Simulation summary

With our DFT code (r²SCAN), we obtain for WSe2, doped with 10^17.1 cm⁻³ Nb, grown at 600 °C with anion share 0.3 and 10^−3.5 bar of hydrogen, annealed at 425 °C (remark: in holes, at the solubility limit) a log10 of the maximum achievable doping in cm⁻³ of 20.68.

Calculations on 900 °C-grown Si with 10^19.55/cm³ Ga doping with VASP (PBEsol) (remark: in holes, at the solubility limit) yield a log10 of the maximum achievable doping in cm⁻³ of 19.88.

With VASP (PBEsol with hybrid band edges), we obtain for a 4H-SiC sample with 10^20.2 aluminum impurity atoms per cubic centimeter, grown at an anion share of 1 and a temperature of 1600 °C (remark: in holes, at the solubility limit) a log10 of the maximum achievable doping in cm⁻³ of 17.01.

Calculations on WS2 with Nb impurities at 10^20.27 cm⁻³, grown at 1100 °C under conditions corresponding to 0.8 on a scale from anion-poor (0) to anion-rich (1) with our DFT code (r²SCAN) (remark: in holes, at the solubility limit) yield a log10 of the maximum achievable doping in cm⁻³ of 20.87.

With VASP (PBEsol), we obtain for ZnTe with As impurities at 10^18.3 cm⁻³, grown at 700 °C under conditions corresponding to 0.25 on a scale from anion-poor (0) to anion-rich (1) (remark: in holes, at the solubility limit) a log10 of the maximum achievable doping in cm⁻³ of 20.12.